Simulation summary

Calculations on polar orthorhombic (Pca21) HfO2 with Al on 6.25% of the cation sites and compensating vacancies on 1.56% of the O sites ((111) film at 0% biaxial strain, one quasi-random Hf30Al2O63 cell, lowest unconstrained path found for polarization reversal in 32 formula units) with r²SCAN+rVV10 yield a volume per cation site (TS) of 33.16 Å^3 and a computed bandgap energy (at the transition state) of 4.34 eV. With r²SCAN+rVV10, we obtain for tetragonal (P42/nmc) Hf0.5Zr0.5O2 doped with 12.5 at.% Ce (cation basis) (Hf14Zr14Ce4O64 SQS supercell, one configuration, matched to the polar phase's (111) plane at -2% biaxial strain, own lowest-energy orientation) (remark: the tetragonal cell is distorted, and is tetragonal only on average) a volume/cation of 34.29 Å^3 and a mean in-plane stress (tensile positive) of -1.6 GPa.